Computed values

We ran r2SCAN on SnCdK$_{2}$I$_{6}$ (space group No. 146) and found that its electron effective mass is 0.36 m0.
When Fe$_{3}$Ta$_{2}$Nb (space group No. 123) is calculated with TPSS, the net magnetization is 0.47 Bohr magnetons per atom.
When C$_{5}$H$_{6}$N$_{4}$S (space group No. 4) is calculated with LDA, the orientationally averaged effective hole mass (harmonic average) is 4.189 m0.
We ran WC on Pd2CoNiGe2 (space group P-4m2) and found that its density of electronic states g(E) within roughly 0.2 eV on either side of the Fermi level is 0.427 states/eV per atom.